DFT results

| formula | case | method | remark | bulk-to-segregation-site energy difference for the solute, substitutional in bulk NiSi as reference (negative = exothermic segregation) [eV] |
|---|---|---|---|---|
| Co on the Ni site at the (111) twin boundary in MnP-type NiSi | Ni substitutional site, 2.5 Å off the boundary plane, 1 solute/1.14 nm² | r²SCAN | not checked against measurements | 0.07 |